DFT results

- dimerized Si(100) slab (2×1 reconstruction, one terminal H per dimer atom), band of the twist of CH2 bonded to C and Si (mixed with the rock of CH3 bonded to C; the lower in wavenumber of 2 such; one mode per cell) at the reacting site after the step Si-H* + Si(nPr)(OMe)3 → Si-Si(nPr)(OMe)2* + MeOH, A_cell = 1.2 nm²: PBEsol (remark: not checked against measurements; the product may have lower forms) surface-normal component of the infrared intensity per cell 5.7 km/mol
- (101)-oriented alpha-cristobalite SiO₂ with 4.9 Q3 Si-OH surface sites per nm², band of the bend of OH bonded to Hf and Si (one mode per cell) at the reacting site after the step Hf-O-H* + SiCl4 → Hf-O-SiCl3* + HCl (earlier: HfCl4 binds at O-H and loses Cl as HCl, then H2O replaces the grafted group's Cl with OH, releasing HCl (three times)), A_cell = 1.6 nm²: r²SCAN+rVV10 (remark: not checked against measurements; the product may have lower forms) surface-normal component of the infrared intensity per cell 34 km/mol
- β-Si3N4(0001) with 6.0 NH2 and 6.0 NH per nm², band of the wag of NH2 bonded to Hf and Si (mixed with the Si-N stretch of NH2 bonded to Hf and Si; the lower in wavenumber of 2 such; one mode per cell) at the reacting site after the step N-H* + Hf(OMe)4 → N-Hf(OMe)3* + MeOH, 1.5 nm² cell: PBEsol (remark: not checked against measurements; the product may have lower forms; rough, from few k-points) IIR per cell (in-plane, x + y) 590 km/mol
- hydroxylated (0001) surface of α-Al₂O₃ at a bridging OH coverage of 15.3 nm⁻², band of the bend of OH bonded to two Al (mixed with the bend of OH bonded to two Al and Hf; the 3rd highest in wavenumber of 4 such; 5 modes per cell) at the reacting site after the step O-H* + O-HfCl3* → (O)2HfCl2* + HCl (earlier: HfCl4 binds at O-H and loses Cl as HCl), A_cell = 1.4 nm²: PBEsol (remark: not checked against measurements; the product may have lower forms; less sure, as it couples to atoms that were held; rough, from few k-points) IIR per cell (in-plane, x + y) 1900 km/mol
- dimerized Ge(100)-(2×1) slab with one Ge–OH and one Ge–H bond per dimer (all Ge–OH on the same side of the row), band of the symmetric Mo-O stretch of O bonded to Mo (one mode per cell) at the reacting site after the step O-H* + MoO2Cl2 → O-MoO2Cl* + HCl, A_cell = 1.3 nm²: PBEsol (remark: not checked against measurements; the product may have lower forms; rough, from few k-points) IIR per cell (in-plane, x + y) 280 km/mol
- hydroxylated m-HfO₂(-111) (2.3 terminal OH and 2.3 μ-OH per nm²), band of the torsion of OH bonded to Hf (mixed with the bend of OH bonded to two Hf; one mode per cell) at the reacting site after the step (O)2HfCl2* + H2O → (O)2HfCl(OH)* + HCl (earlier: HfCl4 binds at O-H and loses Cl as HCl, then the grafted group loses Cl as HCl to another O-H), A_cell = 1.3 nm²: r²SCAN+rVV10 (remark: not checked against measurements; the product may have lower forms) surface-normal component of the infrared intensity per cell 15 km/mol
- amorphous InGaZnO₄ surface with 6.9 OH groups per nm², band of the bend of OH bonded to Ga and In (the 2nd highest in wavenumber of 3 such; one mode per cell), A_cell = 1.2 nm²: PBEsol (remark: not checked against measurements; one small patch, and a learned potential made the glass) surface-normal component of the infrared intensity per cell 7.9 km/mol